{"formula": "free-standing (100) slab of monoclinic (P21/c) ZrO₂ with 12 cation layers", "case": "bare", "xc": "r2SCAN+rVV10", "remark": "this method missed its lab check", "change from the bulk in the spacing between cation layers 1 and 2 (counted from the surface, mean of both faces) [%]": -2.2, "change from the bulk in the spacing between cation layers 2 and 3 (counted from the surface, mean of both faces) [%]": 0.2, "change from the bulk in the spacing between cation layers 3 and 4 (counted from the surface, mean of both faces) [%]": -0.1, "change from the bulk in the spacing between cation layers 4 and 5 (counted from the surface, mean of both faces) [%]": 0.1, "change from the bulk in the spacing between cation layers 5 and 6 (counted from the surface, mean of both faces) [%]": -0.1, "change from the bulk in the spacing between cation layers 6 and 7 (counted from the surface, mean of both faces) [%]": 0.0}
{"formula": "gas-phase reaction GeH2(PMe3) → GeH2 + PMe3", "xc": "a collision-limit estimate on r2SCAN-D4//PBE0-D3(BJ)", "remark": "not checked against measurements", "log10 of an upper bound on the high-pressure rate constant in s⁻¹ (200 °C)": -1.0, "log10 of an upper bound on the high-pressure rate constant in s⁻¹ (300 °C)": 2.1, "log10 of an upper bound on the high-pressure rate constant in s⁻¹ (400 °C)": 4.3}
{"formula": "gaseous AlH(NHtBu)", "case": "name: (tert-butylamido)hydridoaluminium", "xc": "r2SCAN-D4//ωB97X-D3(BJ)", "remark": "not checked against measurements", "vertical ionization energy [eV]": 7.50, "adiabatic ionization energy [eV]": 6.29, "vertical electron affinity [eV]": 0.48, "adiabatic electron affinity [eV]": 0.87, "anion vertical detachment energy [eV]": 1.19}
{"formula": "β-Si3N4", "sg": "P63/m", "case": "C on Si's site next to a vacancy of N, in its lowest form at each charge", "xc": "HSE06", "remark": "not checked against measurements", "change in formation energy at a hydrostatic volume change of -1.5% (charge +3, Fermi level at the valence band top) [meV]": -50, "change in formation energy at a hydrostatic volume change of +1.5% (charge +3, Fermi level at the valence band top) [meV]": 30, "change in formation energy at -2% biaxial strain in the (001) plane (charge +3, Fermi level at the valence band top) [meV]": 240, "change in formation energy at +2% biaxial strain in the (001) plane (charge +3, Fermi level at the valence band top) [meV]": -488, "change in formation energy at -1% strain under uniaxial stress along [100] in the most favourable orientation (charge +3, Fermi level at the valence band top) [meV]": -29, "change in formation energy at +1% strain under uniaxial stress along [100] in the most favourable orientation (charge +3, Fermi level at the valence band top) [meV]": -106}
{"formula": "CaCu5-type SrCu₅", "sg": "P6/mmm", "xc": "r2SCAN", "remark": "not checked against measurements", "share of the Fermi surface area (open sheets) [%]": 77, "share of the Fermi surface area (closed hole pockets) [%]": 6, "share of the Fermi surface area (closed electron pockets) [%]": 17}
{"formula": "MgAu₂Ga", "sg": "P6₃/mmc", "xc": "RPBE", "remark": "not checked against measurements", "squared Drude plasma energy (along a) [eV²]": 49.1, "squared Drude plasma energy (along c) [eV²]": 14.4}
{"formula": "monoclinic (P21/c) Hf0.5Zr0.5O2 with La on 12.5% of the cation sites, Si on 6.25% of the cation sites and compensating vacancies on 3.12% of the O sites", "case": "stress-free, one quasi-random Hf13Zr13La4Si2O62 cell", "xc": "HSE06 on r2SCAN+rVV10 geometries", "remark": "not checked against measurements", "energy relative to the polar Pca21 phase [meV per formula unit]": -1.4}
{"formula": "gaseous GeH3Ph", "case": "name: phenylgermane", "xc": "ωB97X-D3(BJ)", "Hirshfeld charge on the Ge atom [e]": 0.28, "Hirshfeld charge on each lone H on the central Ge [e]": -0.07, "Hirshfeld charge on the phenyl ligand [e]": -0.09}
{"formula": "substitutional F on the O site in amorphous In-Ga-O (In:Ga = 1:1)", "case": "at an O site originally bonded to Ga at 1.84 Å, Ga at 1.85 Å, In at 2.18 Å, Fermi level at the conduction band minimum, against ½F2 and ½O2", "xc": "DD-PBE0", "remark": "a learned potential made the glass; not checked against measurements; one site in one model", "formation energy (charge +1) [eV]": 0.12, "formation energy (charge -1) [eV]": 1.21}
{"formula": "second intermediate in the aqueous cleavage of the Si-N bond of SiF3-NH2 (a cluster model of silicon nitride) by water", "case": "3 further explicit waters, in pure water, associative path; at this point: adduct", "xc": "B3LYP-D4/C-PCM", "Si-N distance (bond to the leaving group) [Å]": 1.734, "Si-O distance (new bond) [Å]": 1.696, "angle between the new bond and the bond to the leaving group [degrees]": 121}
{"formula": "TiO₂:Mg (rutile, 1 Mg_Ti + 1 V_O in 8 f.u.)", "case": "lowest arrangement found, (110) film at -2% biaxial strain, space group Cm", "xc": "LDA", "remark": "not checked against measurements; for one orientation of the dopants", "calculated band gap [eV]": 2.3}
{"formula": "isolated neutral Ag–Pt atom pair", "case": "lowest electronic state found, head-on collision, by centre-of-mass energy", "xc": "scalar-relativistic LDA", "remark": "not checked against measurements", "distance of closest approach (at 300 eV) [Å]": 0.981, "distance of closest approach (at 1000 eV) [Å]": 0.743, "distance of closest approach (at 3000 eV) [Å]": 0.547}
{"formula": "YRhIn", "sg": "P-62m", "case": "r2SCAN structure", "xc": "PBEsol", "product ρλ of resistivity and mean free path (constant mean free path, along a) [×10⁻¹⁶ Ω m²]": 23.9, "product ρλ of resistivity and mean free path (constant mean free path, along c) [×10⁻¹⁶ Ω m²]": 11.9, "product ρλ of resistivity and mean free path (constant mean free path, from the conductivity's mean over directions) [×10⁻¹⁶ Ω m²]": 17.9}
{"formula": "interstitial hydrogen in amorphous InGaZnO₄", "case": "168-atom sample no. 5, Fermi level at the conduction band minimum, against ½H2", "xc": "HSE06 (relaxed in HSE06)", "remark": "a learned potential made the glass; not checked against measurements; includes a lasting rearrangement of the glass", "formation energy at the most stable site (charge -1, as a hydroxyl beside two trapped electrons) [eV]": -0.54}
{"formula": "Sc2Pt", "sg": "Pnma", "case": "r2SCAN structure, axes b < a < c", "xc": "LAK + Boltzmann transport with a constant mean free path", "remark": "not checked against measurements", "transverse orbital magnetoresistance Δρ/ρ (averaged over three axes, with field times mean free path at 100 T nm) [%]": 3.1, "transverse orbital magnetoresistance Δρ/ρ (averaged over three axes, with field times mean free path at 1000 T nm) [%]": 70, "longitudinal orbital magnetoresistance Δρ/ρ (averaged over three axes, with field times mean free path at 100 T nm) [%]": 1.3, "longitudinal orbital magnetoresistance Δρ/ρ (averaged over three axes, with field times mean free path at 1000 T nm) [%]": 20}
{"formula": "In-Ga-Zn oxide (amorphous, 1:3:2 metal atomic ratio)", "case": "In atom (bonded to 5 O at 2.08 to 2.30 Å), defect-free, quenched sample 5", "xc": "LAK on r2SCAN geometries", "remark": "such values missed their lab check, which had only other elements; a learned potential made the glass; the sign means little, as η is near 1", "quadrupole coupling C_Q of ¹¹⁵In [MHz]": -270}
{"formula": "single Sr atom on free-standing graphene with a V4 pore formed by removing a C atom together with its three nearest neighbours, 6 rim atoms each capped by one H", "xc": "r2SCAN+rVV10", "remark": "not checked against measurements; leaving the opening costs more", "barrier to pass through the sheet from where it lands [eV]": 0.91}
{"formula": "the gas-phase ion-pair formation e⁻ + GeH2MeCl → GeHMeCl⁺ + H⁻ + e⁻", "xc": "r2SCAN-D4//ωB97X-D3(BJ)", "remark": "not checked against measurements", "thermochemical threshold energy at 0 K [eV]": 10.21}
{"formula": "clean TiN(100) surface", "case": "ordered monolayer of the amine C12H27N (R-NH2 → RNH2*, R = dodecyl), 4.48 molecules per nm², 2 per cell", "xc": "BEEF-vdW on rev-vdW-DF2 geometries", "remark": "this kind of calculation missed its lab check; such changes were mostly too negative", "change in work function on coating [eV]": -1.23}
{"formula": "gas-phase dissociative ionization e⁻ + Sc(MeCp) → Sc⁺ + MeCp + 2 e⁻", "xc": "ωB97M-V//ωB97X-D3(BJ)", "remark": "not checked against measurements", "thermochemical threshold energy at 0 K [eV]": 9.78}
{"formula": "tetragonal (P42/nmc) HfO2 with Er on 6.25% of the cation sites and compensating vacancies on 1.56% of the O sites", "case": "stress-free, one quasi-random Hf30Er2O63 cell", "xc": "r2SCAN", "remark": "the same calculation in r2SCAN+rVV10 missed its lab check; the tetragonal cell has distorted in this method", "energy relative to the polar Pca21 phase [meV per formula unit]": 43.6}
{"formula": "otherwise H-terminated Si(110)", "case": "reaction Si2H5* → SiH* + SiH4(g) (elimination from an adsorbed fragment; the group's SiH3 leaves with one of its own H atoms) at two bonded surface atoms (Ge-Si2H5 and Ge-H), 1.25 nm² cell", "xc": "r2SCAN+rVV10", "zero-point correction to the reaction energy (to the separated products) [eV]": -0.07}
{"formula": "wurtzite cadmium(II) selenide", "sg": "P6₃mc", "case": "Siᵢ", "xc": "DD-RSH-CAM", "remark": "a lower state may be missing; a further charge may be stable; this method missed its lab check", "lowest stable charge [e]": 0.00}
{"formula": "Lu-doped wurtzite GaN with Lu on 8.33% of cation sites", "case": "(0001) film at +3% biaxial strain, one quasi-random Ga44Lu4N48 cell", "xc": "LDA", "remark": "not checked against measurements", "static permittivity perpendicular to c (at fixed strain)": 11.00, "static permittivity along c (at fixed strain)": 12.17}